Calculated properties

With ωB97M-V/SMD//B3LYP-D4 with no outer waters, we obtain for H₂SO₃(aq) (singlet, protonated at O ×2; ligand, in any protonation state: sulfite) an IAO-derived charge q on the most negatively charged ligating atom of -0.97 e and a highest IAO charge on any H atom of 0.414 e.

With r²SCAN, we obtain for interstitial C at the metastable form of the coincidence interface of Si-terminated NiSi2(111) with O-terminated α-quartz SiO2(0001) (one solute atom per 0.88 nm², matched at 7:4 surface cells, rotated by 19.1°, SiO2 strained by 2.4% and 2.4%) (remark: not checked against measurements; an idealized interface, with no sites tried inside the SiO2; the partner has distorted; the clean interface may be only metastable; the conductor would break within itself first; the fracture surfaces are metastable; the bare oxygen-rich face may have a lower form) a bulk-to-free-surface segregation energy of an interstitial solute, bulk NiSi₂ to NiSi₂ fracture surface (negative ⇒ segregation favoured) of -2.90 eV.

Calculations on an O atom (in a molecule with no bond to the surface; bonded to C) of intact adsorbed benzaldehyde on am-SiO₂ with a surface concentration of 4.1 Si-CH₃ moieties per nm² (coverage 0.69 per nm²) with r2SCAN ΔSCF on r2SCAN+rVV10 geometries (remark: not checked against measurements; one small patch, and a learned potential made the glass; at best metastable, as a reacted form is lower) yield a core-level O 1s binding-energy shift (relative to O bonded to C in gaseous benzaldehyde) of -1.10 eV, an initial-state part of the O 1s shift (relative to O bonded to C in gaseous benzaldehyde) of -0.13 eV and a final-state (screening) part of the O 1s shift (relative to O bonded to C in gaseous benzaldehyde) of -0.97 eV.

With harmonic transition-state theory on rev-vdW-DF2, we obtain for the surface step CH₂CHCHCH₂* + O* → CH₂CHCHCH* + OH* on the (0001) face of ruthenium (remark: this method missed its lab check on barriers) a 200 °C forward rate constant per site at unit coverages, log10(k/s⁻¹) of -1.2, a 300 °C forward rate constant per site at unit coverages, log10(k/s⁻¹) of 1.3, a 400 °C forward rate constant per site at unit coverages, log10(k/s⁻¹) of 3.1 and a log10 of the site-normalized backward rate constant in s⁻¹ at unit coverages, 300 °C of 4.6.

Calculations on LuRu (space group No. 221) with r2SCAN + Boltzmann transport with electron-phonon scattering (remark: this method missed its lab check) yield an intrinsic (phonon-limited) resistivity ρ at 295 K of 6.95 μΩ cm and an electron mean free path λ at 295 K, from the ρλ product and the phonon-limited resistivity of 10.1 nm.

With CCSD(T)//ωB97X-D3(BJ), we obtain for the gas-phase ion-pair formation e⁻ + SiF(NH3) → SiF⁻ + NH3⁺ + e⁻ (remark: not checked against measurements) a thermochemical threshold at 0 K of 10.03 eV.

With PBEsol on r2SCAN+rVV10 geometries, we obtain for a free-standing (112)-oriented anatase TiO₂ film (I41/amd, 6 cation layers thick) (with 3 HF taken up on each face per 29 Å² cell) (remark: not checked against measurements; some molecules are loosely bound and turn easily; sensitive to the arrangement of H) a magnitude of the vacuum-level offset between the two faces of 0.01 eV.

Calculations on a Sn atom occupying a Hf lattice site in m-HfO₂ (charge -2, no free-carrier scattering, 1e20 defects/cm³) with PBEsol (partly with r2SCAN force constants) + T-matrix and Boltzmann transport (remark: the same calculation in r2SCAN missed its lab check on dopants that give free carriers; the defect's scattering is probably a little low; the host's anharmonic force constants fit less well than usual) yield a ⟨τ_ph-def⁻¹⟩ at 1.5 THz (IFC perturbation only) of 6.5 ns⁻¹, a ⟨τ_ph-def⁻¹⟩ at 2 THz (IFC perturbation only) of 32 ns⁻¹, a ⟨τ_ph-def⁻¹⟩ at 3 THz (IFC perturbation only) of 79 ns⁻¹, a ⟨τ_ph-def⁻¹⟩ at 4 THz (IFC perturbation only) of 69 ns⁻¹, a ⟨τ_ph-def⁻¹⟩ at 6 THz (IFC perturbation only) of 92 ns⁻¹ and a ⟨τ_ph-def⁻¹⟩ at 8 THz (IFC perturbation only) of 120 ns⁻¹.

Calculations on the reaction Co(acac)* → Co(CH3C(O)CHC(CH2)O)* + H* on Co(0001) (acac: acetylacetonate) with RPBE//rev-vdW-DF2 (remark: this method puts whole depositions too far uphill) yield a reaction energy for separately adsorbed reactants and products of -0.11 eV.

Calculations on the gas-phase reaction Ti(CH3)2Cp2 → Ti(CH2)Cp2 + CH4 with r2SCAN-D4//PBE0-D3(BJ) (remark: not checked against measurements) yield a reaction enthalpy Δ_rH at T = 298 K of 89.5 kJ/mol.

Calculations on Al at an interstitial site in cubic BP (charge +3) with HSE (remark: from a small supercell, whose images affect the defect strongly) yield an Al–B distance to the 4 nearest B neighbors of 2.05 Å, a force constant k of the Al–B stretch (4 nearest B atoms) of 8.8 eV/Å², an Al–P distance to the 6 nearest P neighbors of 2.38 Å and a force constant k of the Al–P stretch (6 nearest P atoms) of 6.9 eV/Å².

With HSE06 on r2SCAN geometries, we obtain for a Zn atom (bonded to 5 O; 3.84 Å from the defect) at an O vacancy (charge 0; the missing O was bonded to 1 In and 3 Zn; nearest metals Zn at 1.8 Å, Zn at 1.8 Å, Zn at 1.8 Å, In at 2.2 Å and Zn at 3.1 Å) in amorphous ternary oxide containing indium and zinc in a mole ratio of 1 to 3 (remark: such values missed their lab check; a learned potential made the glass; includes a lasting rearrangement of the glass) a ⁶⁷Zn C_Q of 19.8 MHz.